Relaxed structures from a DFT study of one C atom on free-standing monolayer 1H-WSe2 with two Se vacancies, one in each face and as close as they can be

They can include metastable forms, forms that only their symmetry keeps from distorting, and reference structures, such as a clean host or a free molecule. Many lattices were held, and may come from another functional. Learned potentials proposed many of the starting structures, and made any amorphous part.

A sheet (1 C, 52 Se and 27 W atoms, net moment 2 μB), relaxed in r2SCAN+rVV10:
80
Lattice="14.869 8.5846 0 -14.869 8.5846 0 0 0 17" pbc="T T F"
Se -1.596 2.744 5.93
Se 1.598 2.746 5.927
Se -4.943 2.868 5.923
Se 4.942 2.87 5.921
Se -6.617 5.739 5.926
Se -3.291 5.7 5.923
Se 0.001 5.698 5.923
Se 3.291 5.703 5.924
Se 6.612 5.743 5.925
Se -9.947 5.759 5.926
Se 9.936 5.758 5.917
Se -11.701 8.62 5.93
Se -8.298 8.607 5.923
Se -4.96 8.595 5.926
Se -1.651 8.592 5.926
Se 1.652 8.591 5.926
Se 4.954 8.602 5.929
Se 8.298 8.607 5.927
Se 11.707 8.626 5.925
Se -6.604 11.468 5.928
Se -3.29 11.481 5.914
Se 0.008 11.473 5.915
Se 3.274 11.496 5.931
Se 6.6 11.466 5.927
Se 1.563 14.448 5.93
Se -1.57 14.432 5.963
W -1.4 0.827 7.581
W 1.41 0.825 7.577
W -6.606 3.827 7.584
W -3.277 3.779 7.582
W 0.001 3.765 7.58
W 3.276 3.779 7.581
W 6.602 3.831 7.583
W -11.618 6.726 7.584
W -8.283 6.7 7.583
W -4.948 6.677 7.582
W -1.647 6.667 7.581
W 1.646 6.669 7.582
W 4.946 6.682 7.583
W 8.279 6.696 7.584
W 11.587 6.74 7.577
W -9.967 9.558 7.582
W -6.624 9.551 7.582
W -3.304 9.564 7.58
W 0.003 9.559 7.582
W 3.295 9.567 7.585
W 6.621 9.554 7.584
W 9.973 9.556 7.583
W -4.936 12.434 7.582
W -1.625 12.419 7.576
W 4.939 12.434 7.585
W 1.612 12.474 7.586
W 0.029 15.597 7.584
Se -1.596 2.742 9.232
Se 1.597 2.743 9.231
Se -4.941 2.868 9.243
Se 4.941 2.87 9.243
Se -6.615 5.74 9.24
Se -3.291 5.7 9.24
Se -0.001 5.696 9.239
Se 3.29 5.701 9.24
Se 6.612 5.742 9.242
Se -9.946 5.76 9.243
Se 9.939 5.758 9.247
Se -11.703 8.622 9.232
Se -8.298 8.608 9.242
Se -4.959 8.596 9.237
Se -1.653 8.59 9.236
Se 1.65 8.59 9.241
Se 4.954 8.601 9.239
Se 8.298 8.607 9.241
Se 11.706 8.622 9.237
Se -6.603 11.468 9.237
Se -3.287 11.479 9.245
Se 3.274 11.496 9.241
Se 6.601 11.466 9.242
Se -1.572 14.411 9.182
Se 1.564 14.451 9.245
Se 0.003 11.472 9.25
C -1.653 14.359 11.086

A sheet (1 C, 52 Se and 27 W atoms), relaxed in r2SCAN+rVV10:
80
Lattice="14.869 8.5846 0 -14.869 8.5846 0 0 0 17" pbc="T T F"
Se -1.63 2.819 6.828
Se 1.628 2.819 6.828
Se -4.955 2.86 6.841
Se 4.952 2.86 6.841
Se -9.934 5.734 6.848
Se -6.615 5.726 6.836
Se -3.303 5.717 6.831
Se -0.001 5.7 6.848
Se 3.3 5.717 6.831
Se 6.612 5.725 6.836
Se 9.931 5.734 6.848
Se -11.613 8.586 6.828
Se -8.268 8.585 6.831
Se -4.958 8.584 6.841
Se -1.653 8.579 6.836
Se 1.651 8.579 6.836
Se 4.955 8.584 6.841
Se 8.266 8.585 6.831
Se 11.612 8.586 6.829
Se -6.605 11.449 6.836
Se -0.001 11.449 6.841
Se 6.602 11.449 6.836
Se -3.302 11.451 6.831
Se 3.299 11.451 6.831
Se -1.628 14.348 6.828
Se 1.626 14.349 6.828
W -1.623 0.936 8.506
W 1.622 0.937 8.506
W -6.615 3.818 8.497
W -3.285 3.809 8.49
W -0.001 3.774 8.504
W 3.283 3.809 8.489
W 6.612 3.818 8.497
W -11.602 6.698 8.504
W -8.266 6.685 8.499
W -4.955 6.669 8.498
W -1.658 6.669 8.499
W 1.656 6.669 8.499
W 4.952 6.669 8.498
W 8.264 6.685 8.5
W 11.599 6.697 8.504
W -9.929 9.524 8.489
W -6.618 9.54 8.498
W -3.3 9.544 8.498
W -0.001 9.532 8.497
W 3.297 9.544 8.498
W 6.615 9.54 8.498
W 9.926 9.524 8.49
W -4.948 12.399 8.5
W -1.658 12.42 8.489
W 1.656 12.42 8.489
W 4.946 12.4 8.499
W -0.002 15.296 8.506
C 0 0.001 9.124
Se -4.95 2.857 10.143
Se 4.947 2.857 10.143
Se -0.001 11.455 10.143
Se -1.643 2.804 10.172
Se 1.641 2.804 10.172
Se -9.931 5.733 10.154
Se -6.614 5.724 10.161
Se -3.303 5.71 10.163
Se -0.001 5.703 10.154
Se 3.301 5.709 10.163
Se 6.611 5.724 10.161
Se 9.928 5.732 10.155
Se -11.621 8.605 10.172
Se -8.275 8.589 10.163
Se -4.958 8.584 10.154
Se -1.652 8.58 10.161
Se 1.65 8.58 10.161
Se 4.955 8.584 10.155
Se 8.272 8.589 10.163
Se 11.618 8.604 10.172
Se -6.607 11.449 10.161
Se 6.604 11.449 10.161
Se -3.295 11.454 10.163
Se 3.292 11.455 10.163
Se -1.609 14.345 10.172
Se 1.606 14.345 10.172
